Formula	Symmetry	Method	Colour CIELAB (L*)	Colour CIELAB (a*)	Colour CIELAB (b*)	Colour CIELAB (C*)
SrIrIn4	Cmcm	r2SCAN	83	0.00	4	4
Pt3In2Sn2	C2/m	r2SCAN	78	3	2	4
CaMnNiP2	I-4m2	r2SCAN	70	0.00	1	1
SrPd3Zn2	P6/mmm	r2SCAN	81	-2	-1	3
LaYZn2Ga2	P-3m1	r2SCAN	75	0.00	7	7
Sn4Bi3	R-3m	r2SCAN+rVV10	97	0.00	0.00	0.00
In2GaSn3	C2/m	r2SCAN	96	0.00	0.00	0.00
VRh6Al	P4/mmm	r2SCAN	89	-1	1	1
Ca2Zn6Al	P-3m1	r2SCAN	89	1	6	6
La2Mg4IrAu	Amm2	r2SCAN	80	1	0.00	1
TiNb6V	Cmmm	r2SCAN	79	1	2	2
Ti5Sb3P	P6_3/mcm	r2SCAN	74	3	5	5